amorphous SiO2 with 4.1 OH/nm², band of the antisymmetric C-H stretch of CH2 bonded to C and N (2 modes per cell) at the reacting site after the step O-H* + Hf(NEtMe)4 → O-Hf(NEtMe)3* + HNEtMe, in-plane cell area of 1.5 nm² | r2SCAN+rVV10 (remark: not checked against measurements; one small patch, and a learned potential made the glass; the product may have lower forms) | infrared intensity (per cell, field normal to the surface): 31 km/mol
Si(110) with adsorbed H covering the rest of the surface, band of the bend of SiH bonded to two Cl and Si (the lower in wavenumber of 2 such; one mode per cell) at the reacting site after the step SiH2Cl2(g) → SiHCl2* + H* (at two bonded surface atoms (bare Si and bare Si)), in-plane cell area of 1.3 nm² | r2SCAN+rVV10 (remark: not checked against measurements; this method's intensities are noisy on Si and Ge, and weak ones by twofold or more; the product may have lower forms) | infrared intensity (per cell, field normal to the surface): 63 km/mol